{"compound": "baddeleyite (ZrO2)", "system": "N–Ta complex (N_O–Ta_Zr), -1 charge state, spin-1/2, at the O site with 4 Zr neighbors at an average distance of 2.21 Å, near-C1 symmetry", "method": "r2SCAN on HSE06 geometries", "N↑ − N↓ summed over all N atoms [electrons]": 0.03, "N↑ − N↓ summed over all O atoms [electrons]": 0.22, "N↑ − N↓ summed over all Ta atoms [electrons]": 0.52, "N↑ − N↓ summed over all Zr atoms [electrons]": 0.23}
{"compound": "Si2N2O", "space_group": "#36", "system": "N–O complex (N_O–O_N), q = -1, S = 1/2, approximately C1 symmetry", "method": "DD-PBE0 on HSE06 geometries", "remark": "this charge is never the stable one", "N↑ − N↓ summed over all N atoms [electrons]": 0.21, "N↑ − N↓ summed over all O atoms [electrons]": 0.13, "N↑ − N↓ summed over all Si atoms [electrons]": 0.65}